Computed values

Mo2 Se6 W1 [C2/m] was studied in r2SCAN+rVV10, where its density equals 7.213 g/cm³, its mean distance to the nearest neighbour equals 2.504 Å, its lattice constant a equals 14.35 Å, its lattice constant b equals 3.352 Å, its lattice constant c equals 8.753 Å and its β of the conventional cell equals 111.7 °.
Mn1 Mo5 Pt4 [P4/mmm] was studied in PBEsol, where its density equals 15.06 g/cm³, its mean distance to the nearest neighbour equals 2.661 Å, its lattice constant a equals 2.700 Å, its lattice constant c equals 19.90 Å and its mean distance from the Mo site to its 12 nearest neighbours equals 2.739 Å.
Cd4 Si2 Sr3 [C2/m] was studied in r²SCAN, where its density equals 5.146 g/cm³, its mean distance to the nearest neighbour equals 2.905 Å, its lattice constant a equals 11.98 Å, its lattice constant b equals 4.635 Å, its lattice constant c equals 9.325 Å and its β of the conventional cell equals 106.7 °.
In experiments on Ag2CdSnSe4 (orthorhombic, Cmc21), the density is 5.821 g/cm³ (calculated from X-ray cell). kesterite Ag2CdSnSe4 was studied in r²SCAN, where its density equals 5.641 g/cm³ and its mean distance to the nearest neighbour equals 2.597 Å.